Simulation summary

Zr3C2O in C2/m, No. 12 by r2SCAN -> electron phonon coupling lambda 0.42, three lowest branches share of lambda 8 %, superconducting temperature 0.87 K, superconducting temperature anisotropic 0.93 K, superconducting temperature by McMillan's formula 1.0 K, superconducting temperature by Allen and Dynes formula 1.0 K
TaW7 in P4/mmm, No. 123 by PBEsol with spin–orbit coupling -> electron phonon coupling lambda 0.19, three lowest branches share of lambda 14 %, superconducting temperature 0.00 K, superconducting temperature anisotropic 0.00 K, Sommerfeld coefficient with phonon enhancement 7.9 mJ/(K² mol of formula units), states of both spins at Fermi level 0.35 per eV per atom
SrYPt2As2 in P63/mmc, No. 194 by r2SCAN -> electron phonon coupling lambda 0.43, three lowest branches share of lambda 13 %, superconducting temperature 0.31 K, superconducting temperature anisotropic 0.34 K, superconducting temperature by McMillan's formula 0.35 K, superconducting temperature by Allen and Dynes formula 0.36 K
TaFeRu2 in Fm-3m, No. 225 by PBEsol -> electron phonon coupling lambda (carriers by spin, minority) 0.40, transport electron phonon coupling (carriers by spin, minority) 0.42